DFT results

crystal	system	method	remark	net Rh growth per cycle (100 °C) [atoms/nm²]	net Rh growth per cycle (200 °C) [atoms/nm²]	net Rh growth per cycle (300 °C) [atoms/nm²]	net Rh growth per cycle (400 °C) [atoms/nm²]
thermal ALD of Rh on Rh(111) from Rh(CH2CHCH2)3, then CH3CH2OH	doses: 10 Pa for 2 s then 100 Pa for 10 s, with 5 s purges	a mean-field microkinetic model on rev-vdW-DF2 (worse than guessing on published processes)	this model missed its lab check; the model has no sink for the precursor's carbon, so any that stays limits growth; no growth of Rh, with solid C favoured; that may be false, as this functional puts deposition too far uphill	0.00	0.00	0.00	0.011